DFT results

Formula; Symmetry; Case; Functional; Remark; Result
(110) LiGaSi2O6 clinopyroxene surface; C2/c; top layer O, then GaO, from the bulk band edges; r²SCAN; -; electron affinity χ 3.11 eV
(101) La2MgO4 surface; I4/mmm; top layer MgO, then O, from the bulk band edges; r²SCAN; -; ionization potential 5.26 eV
BiSbTe3; P2/m; lead-for-bismuth substitution, in the growth environment that most promotes this defect; r²SCAN+rVV10 with HSE06 band edges; -; "E_form at the VBM (q = 0) 0.30 eV; E_form at the VBM (q = -1) 0.30 eV"
GaPoBr; P21/c; Sn on Ga's site; r²SCAN+rVV10 with HSE06 band edges; -; "ZPL for capture of a valence-band hole (initial charge state 0) 1.18 eV; E_rel (h⁺ capture at q = 0) 0.49 eV; ⟨ħω⟩ (h⁺ capture, initial q = 0) 11 meV; S (Huang–Rhys, lower bound) for h⁺ capture at q = 0 44.4; classical energy barrier for hole capture by multiphonon emission at charge 0 0.24 eV; PL band maximum ħω_max for radiative capture of a VBM hole in charge state 0 0.69 eV"
NaI3O8; P-4; -; r²SCAN with HSE06 band edges; -; n-type doping limit below the CBM 2.17 eV
AuInTe2; P-1; -; HSE; -; computed band gap energy E_g of the free-standing monolayer 1.28 eV
Sr2MgMoO6; I4/m; (101) surface, ending in half a plane of Mg over O, from the bulk band edges; HSE; -; electron affinity χ 1.70 eV
(131) Ta3O7F surface; Cmmm; top layer half a plane of OF, then 2 O; r²SCAN; -; "height of occupied surface states above the valence-band maximum (VBM) 0.35 eV; half the trace of the surface stress tensor (tensile positive) 1.2 N/m"
(010) Zr3PdPt2In2Ga surface; Amm2; top layer ZrPdGa, then In and, on the other side, top layer In, then Pt; r²SCAN; -; "averaged surface energy E_surf 1.71 J m-2; mean direction-averaged surface stress (tensile positive) 1.9 N/m"
Hg3Se2Cl2; I213; vacancy on the selenium sublattice; r²SCAN+rVV10 with HSE06 band edges; further charges may be stable; "E(0/+2) - E_VBM 1.52 eV; E_CBM - E(0/+2) 1.37 eV; E(-2/0) - E_VBM 2.50 eV; E_CBM - E(-2/0) 0.38 eV"
hexagonal lanthanum oxide; -; nitrogen-for-oxygen substitution next to a vacancy on the oxygen sublattice; PBE0; "N_O–v_O(+7) has rearranged away from the named sites; N_O–v_O(+7) may not be converged; N_O–v_O(+6) has rearranged away from the named sites; N_O–v_O(+6) may not be converged; a level of N_O–v_O may be missing"; E(+6/+7) - E_VBM 1.15 eV
Sr2MnGe2O7; P-421m; (101) surface, ending in O (out of GeO2) over Sr, O, GeO (out of GeO2) and O; r²SCAN+U; -; half the trace of the surface stress tensor (tensile positive) 0.3 N/m
(001) manganese aluminum surface; Pmma; top layer Al, then 2 Mn; r²SCAN; -; half the trace of the surface stress tensor (tensile positive) 1.0 N/m
Sr2InTaO6; I4/m; La on Sr's site; HSE; The perfect crystal gains by a distortion that a defect or a carrier set off in another calculation, so it is probably unstable at 0 K, and these numbers are for the undistorted form; "E(-1/+1) - E_VBM 4.83 eV; E_CBM - E(-1/+1) 1.06 eV"
RbGaCr2O8; C2/m; vacancy on the chromium sublattice; HSE; -; "E(+1/+2) - E_VBM 0.84 eV; E_CBM - E(+1/+2) 2.92 eV; E(0/+1) - E_VBM 2.82 eV; E_CBM - E(0/+1) 0.94 eV; E(-1/0) - E_VBM 3.53 eV; E_CBM - E(-1/0) 0.23 eV"
CaCuSb; P63/mmc; Li on Ca's site, in the growth that favours it most; r²SCAN with HSE06 band edges; -; energy of defect formation with the Fermi level at the gap centre -0.22 eV